Computed values

Calculations on ordered In0.75Ga0.25P0.75Sb0.25 (R3m) with MGGAC yield a calculated lowest direct band-gap energy E_dir of 1.159 eV.
With DFT-HSE06, we obtain for Ga4AsPSb2 (I-4) (+1.5% uniaxial strain along [100], other dimensions held) a calculated lowest direct band-gap energy E_dir of 1.087 eV, an E_strain of 1.836 meV/atom and a uniaxial normal stress (compression negative) of 1.558 GPa.
Calculations on the strontium nickel fluoride SrNiF6 (R-3m) (ε_biax = -4.5% in the (11-20) plane) with PBE0 yield a calculated lowest direct band-gap energy E_dir of 4.577 eV.
With mBEEF, we obtain for InGaTe2 (Pmn21) (remark: doubtful: the gap is so narrow that the bands may be crossed or inverted) a calculated lowest direct band-gap energy E_dir of 1.016 eV.
Calculations on Fr2CuAgTiSe4 (C222) with DFT-HSE06 yield a calculated lowest direct band-gap energy E_dir of 2.782 eV.
With HSE12s, we obtain for B3Al4P3As4 (R3m) a calculated lowest direct band-gap energy E_dir of 1.370 eV.
Calculations on the calcium copper oxide CaCu2O4 (I4_1/a) (in the SrCu2O4 lattice) with DFT (LDA) yield a calculated lowest direct band-gap energy E_dir of 0.496 eV.
Calculations on the strontium titanium oxide Sr4Ti3O10 (I4/mmm) (ε_biax = +0.8% in the (110) plane) with DFT-HSE06 yield a calculated lowest direct band-gap energy E_dir of 3.631 eV.